DFT results

Task: estimate the PBE0-D3(BJ) result for the gas-phase reaction TiCp2Br2 → TiCp2Br + Br.
Answer: Ti-Br distance to the leaving ligand in the reactant 2.494 Å, total Wiberg-Mayer bond order to the leaving ligand 0.80, relaxed force constant of the bond that breaks 114 N/m, Bader charge on the leaving ligand in the reactant -0.60 e and electronic dissociation energy to unrelaxed fragments 306 kJ/mol

Q: What does PBE0-D3(BJ) give for the gas-phase reaction TiCl3Br → TiCl3 + Br?
A: The Ti-Br distance to the leaving ligand in the reactant is 2.311 Å, the total Wiberg-Mayer bond order to the leaving ligand is 1.12, the relaxed force constant of the bond that breaks is 226 N/m, the Bader charge on the leaving ligand in the reactant is -0.47 e and the electronic dissociation energy to unrelaxed fragments is 350 kJ/mol.